Computed values

r2SCAN meta-GGA run on La3Si2O8Cl [C2/c, monoclinic] finished: elastic constant C11 = 147 GPa, elastic constant C12 = 72.7 GPa, elastic constant C13 = 90.1 GPa, elastic constant C22 = 182 GPa, elastic constant C23 = 77.0 GPa, elastic constant C33 = 186 GPa
r2SCAN+rVV10 run on C14H12Cl2O2 [P-1, triclinic] finished: elastic constant C11 = 15.6 GPa, elastic constant C12 = 13.3 GPa, elastic constant C13 = 7.7 GPa, elastic constant C22 = 24.4 GPa, elastic constant C23 = 10.3 GPa, elastic constant C33 = 20.0 GPa
r2SCAN+rVV10 run on nickel phosphorus triselenide (NiPSe3) [C2/m, monoclinic] finished: elastic constant C44 = 8.5 GPa, elastic constant C55 = 7.5 GPa, elastic constant C66 = 48.5 GPa, elastic constant C15 = 2.0 GPa, elastic constant C25 = -1.8 GPa, elastic constant C35 = 0.1 GPa
r2SCAN meta-GGA run on ZnCu2SiTe2S2 [Fmm2, orthorhombic] finished: elastic constant C44 = 38.6 GPa, elastic constant C55 = 41.6 GPa, elastic constant C66 = 18.6 GPa
r2SCAN meta-GGA run on SnScCuS3 [Cmc21, orthorhombic] finished: elastic constant C44 = 20.1 GPa, elastic constant C55 = 23.2 GPa, elastic constant C66 = 44.9 GPa
r2SCAN meta-GGA run on NpOSe [P4/nmm, tetragonal] finished: elastic constant C11 = 222 GPa, elastic constant C12 = 78.2 GPa, elastic constant C13 = 79.6 GPa, elastic constant C33 = 143 GPa, elastic constant C44 = 69.8 GPa, elastic constant C66 = 84.1 GPa
r2SCAN+rVV10 run on Pd2Sr3Sb4 [C2/m, monoclinic] finished: elastic constant C46 = -2.2 GPa
r2SCAN+rVV10 run on ZrTeS [C2/m, monoclinic] finished: elastic constant C44 = 32.6 GPa, elastic constant C55 = 16.4 GPa, elastic constant C66 = 15.9 GPa, elastic constant C15 = 0.3 GPa, elastic constant C25 = -5.3 GPa, elastic constant C35 = -22.2 GPa
r2SCAN meta-GGA run on LaCuZn2 [Cmcm] finished: elastic constant C44 = 18.8 GPa, elastic constant C55 = 52.4 GPa, elastic constant C66 = 21.9 GPa
r2SCAN+rVV10 run on SnCaSr2Te4 [P2/m, monoclinic] finished: elastic constant C44 = 34.8 GPa, elastic constant C55 = 34.8 GPa, elastic constant C66 = 24.9 GPa, elastic constant C15 = -13.0 GPa, elastic constant C25 = 13.3 GPa, elastic constant C35 = 0.3 GPa
r2SCAN meta-GGA run on cadmium pyrovanadate (Cd2V2O7) [P-1, triclinic] finished: elastic constant C45 = -1.7 GPa, elastic constant C46 = -4.8 GPa, elastic constant C56 = 3.2 GPa
r2SCAN+rVV10 run on MgXe2F16As2 [Pbam, orthorhombic] finished: elastic constant C11 = 41.1 GPa, elastic constant C12 = 9.8 GPa, elastic constant C13 = 10.1 GPa, elastic constant C22 = 14.9 GPa, elastic constant C23 = 10.2 GPa, elastic constant C33 = 46.3 GPa
r2SCAN+rVV10 run on N2H8MgF4 [P21/c, monoclinic] finished: elastic constant C44 = 28.6 GPa, elastic constant C55 = 27.8 GPa, elastic constant C66 = 13.8 GPa, elastic constant C15 = 17.4 GPa, elastic constant C25 = 4.4 GPa, elastic constant C35 = -1.3 GPa
r2SCAN+rVV10 run on PdRhTe4 [P2/m] finished: elastic constant C11 = 69.3 GPa, elastic constant C12 = 35.2 GPa, elastic constant C13 = 39.6 GPa, elastic constant C22 = 128 GPa, elastic constant C23 = 47.9 GPa, elastic constant C33 = 137 GPa
r2SCAN meta-GGA run on strontium-intercalated graphite (SrC6) finished: elastic constant C11 = 692 GPa, elastic constant C12 = 77.4 GPa, elastic constant C13 = 40.4 GPa, elastic constant C33 = 102 GPa, elastic constant C44 = 18.1 GPa
r2SCAN meta-GGA run on TaLi5O5 [C2/c, monoclinic] finished: elastic constant C46 = 14.8 GPa